Within RPBE, rhombohedral ordered HgS0.5Se0.5 (space group R-3m) is found to have a near-Fermi-level density of states (DOS, window half-width ≈ 0.2 eV) of 0.499 states/eV per atom and a mean Fermi speed of 4.899 10⁵ m/s.
Within r²SCAN+D3(BJ), BiS2 (space group P63/mmc) is found to have a near-Fermi-level density of states (DOS, window half-width ≈ 0.2 eV) of 0.837 states/eV per atom and an energy difference ΔE with respect to the C2/m phase of 431.8 meV/atom.